Task: estimate the HSE06 ΔSCF on r2SCAN geometries result for a Ga atom (with a share of the trapped electrons; neighbours O at 1.81, 1.85 and 2.02 Å; nearest metal Ga at 2.40 Å; 1.7 Å from the defect) at an O vacancy with one H 2.3 Å away (charge -1; as H on metal; the missing O was bonded to 3 Ga; the metals nearest to the vacant site are Ga at 1.0 Å, Ga at 1.7 Å, Ga at 3.0 Å, Ga at 3.5 Å and Ga at 3.6 Å) in amorphous Ga2O3 (remark: not checked against measurements; a learned potential made the glass; metals trap two of the electrons; includes a lasting rearrangement of the glass; without the cell's charged background, about 0.2 eV higher per unit of positive charge).
Answer: core-level Ga 2p binding-energy shift (relative to its element's mean in the defect-free film) -0.67 eV

Task: estimate the LAK on r2SCAN geometries result for rutile GeO2 (P42/mnm) doped with Sb on 4.17% of the Ge sites (1.5×10²¹ cm⁻³) (periodic array of neutral dopants, at the undoped r2SCAN lattice, no spin-orbit coupling) (remark: the same calculation in HSE06 missed its lab check; the Fermi level is uncertain).
Answer: Fermi level above the valence band edge 4.069 eV and rise of the absorption edge 1.438 eV

Task: estimate the DFT (r2SCAN) result for Y diffusion via vacancies in cubic Co1 Si2 [Fm-3m] (on Co's site, paired with a vacancy of Co) (remark: not checked against measurements; the host rearranges differently round the pair and the lone vacancy; in the lowest pair an atom of Si has filled the Co vacancy and left its own site empty).
Answer: solute-vacancy binding energy (positive if they attract) 1.66 eV

Q: What does r2SCAN+rVV10 give for vanadium (V, which isn't a vacancy) on Mg's site in Mg3CdTe4 [P-43m] (an ordered alloy)?
A: The unpaired electrons (charge +1) is 2, the unpaired electrons (charge 0) is 3, the local moment on the V atom (charge +1, in its PAW sphere) is 2.04 μB and the local moment on the V atom (charge 0, in its PAW sphere) is 2.58 μB.